Computed values

formula & system & functional & remark & result \\
\hline
stepped 4H-SiC(0001) surface with bilayer steps, H-terminated except at the reaction site & reaction Cl* + H* → HCl(g) (recombinative desorption) at two neighbouring atoms of a step's edge (C-Cl and C-H), periodic surface cell, 2.62 nm² & RPBE//r²SCAN+rVV10 & not checked against measurements & reaction energy to the separated products 2.44 eV \\
wurtzite ZnO with Be on 33.3% of the cation sites & stress-free, one quasi-random Zn32Be16O48 cell, single domain & DFT-PBEsol & the same calculation in r2SCAN+rVV10 missed its lab check & piezoelectric modulus d$_{33}$ 7.1 pm/V; piezoelectric modulus d$_{31}$ -3.7 pm/V; piezoelectric modulus d$_{15}$ -6.7 pm/V; substrate-clamped piezoelectric response d33,f along c 3.93 pm/V \\
F⁻-induced Si–Si bond scission in the silicon model cluster SiH$_{2}$(OH)–SiH$_{2}$OH in water & microsolvated by 3 extra waters, 1 mol/L etchant, associative route & r²SCAN-D4/SMD//B3LYP-D4 & this method missed its lab check; in ωB97M-V/SMD it lies below a neighboring minimum, so is no barrier from that side & G(TS3, H transfer) − G(isolated reactants) at 25 °C 42.8 kJ mol⁻¹ \\
Rh(110) with one Rh atom 5.2 Å below the surface replaced by I & - & rev-vdW-DF2 & - & height h of I above the top atoms of the bare surface -5.15 Å; I displacement from the ideal lattice site 0.08 Å; I–Rh NN distance 2.69 Å; Bader effective charge of I 0.37 e; largest shift in a host atom's position 0.13 Å \\
the gas-phase dissociation Hf(SiH3)Cl3⁻ → Hf(SiH3)Cl2⁻ + Cl & - & ωB97M-V//ωB97X-D3(BJ) & not checked against measurements; a ground state's spin is unsure & fragmentation energy at 0 K 5.48 eV \\
amorphous indium-gallium oxide (1:1 In:Ga) & O atom (bonded to 3 In and 1 Ga; 3.01 Å from the defect) at an O vacancy holding one H (charge +1; as H on metal; the missing O was bonded to 1 In and 2 Ga; nearest metals Ga at 1.7 Å, In at 2.2 Å, Ga at 2.8 Å, In at 3.4 Å and Ga at 3.6 Å) & DFT (r2SCAN) & such values missed their lab check; a learned potential made the glass; includes a lasting rearrangement of the glass & NQCC C_Q for ¹⁷O 3.02 MHz; asymmetry η$_{Q}$ of the quadrupole coupling tensor 0.61 \\
amorphous Al2O3 with 7.2 F per nm² & ligand transfer F* + Hhfac → hfac* + HF, which hands hfac to a top Al atom (originally bonded to 2 O and 2 F), 1.11 nm² cell & rev-vdW-DF2//r²SCAN+rVV10 & r2SCAN+rVV10 missed its lab check on barriers; a lower path may exist; one patch of a glass that a learned potential made; the barrier may be largely the molecule's release from another site; the surface is metastable, as it has a lower form & barrier height measured from the adsorbed state 1.17 eV; transition state energy with respect to the separated reactants -0.02 eV; barrier for the reverse step, starting from the adsorbed products 0.44 eV \\
amorphous HfO$_{2}$ with 6.7 OH per 100 Å² of surface & reaction C3H7O* → C3H6 + O* + H* at a full inhibitor layer of isopropanol (bound by iPrOH + OH* → C3H7O* + H2O; 5.0 per nm²), simulation cell cross-section 1.19 nm² & transition-state theory on ωB97M-V//r²SCAN+rVV10 & r2SCAN+rVV10 missed its lab check on layers' densities and losses; a lower path may exist; one patch of a glass that a learned potential made; with estimated vibrations & lg(k$_{forward}$/s⁻¹) at 250 °C -7.6 \\
an O vacancy in amorphous In-Ga-Zn oxide (In:Ga:Zn = 1:1:4) & 156-atom sample no. 5, Fermi level at the conduction band minimum, against ½O2 & hybrid DFT (HSE06) & a learned potential made the glass; not checked against measurements; corrected for the glass's own relaxation & E$_{form}$,min + E$_{mig}$ (long-range), charge +2 3.65 eV \\
bcc-W(110)/fcc-Cu(111) interface at an interfacial O coverage of 7 atoms nm⁻² & bottom-to-top order, 14:18 surface-cell match, maximum strain 1.3%, 6° twist between close-packed rows of successive crystals & DFT (r2SCAN) & an idealized interface & ⟨q$_{Bader}$⟩ of interlayer O -1.18 e; shortest O-Cu contact 1.93 Å; shortest O-W contact 1.99 Å \\
aqueous cleavage of the Si-O bond of Si(OH)3-OH by HF with HCl & microsolvated by 3 additional H2O, c(preassociated etchant) = 1 mol/L, competing associative path, not the lowest path found & LC-ωPBE-D3(BJ)/SMD//B3LYP-D4 & this method missed its lab check & overall free-energy barrier ΔG‡ (25 °C, largest climb from the reactants or any earlier minimum) 67.2 kJ mol⁻¹ \\
AlH(CH$_{3}$)I* fragmentation step giving AlHI* + CH$_{3}$* on an Al$_{3}$Sc(111) slab with an Al/Sc mixed termination & - & rev-vdW-DF2 & this method puts whole depositions too far uphill & energy change of the surface reaction, each species adsorbed on its own 0.19 eV \\